Formula, Space group, Theory, rms Fermi velocity [10⁵ m/s], "ħω_p,a [eV]", Drude plasma frequency for E ∥ b [eV], Plasma frequency along the c axis [eV]
Mn2Co3Ga, Cmmm, r2SCAN, 3.15, 4.02, 2.67, 3.80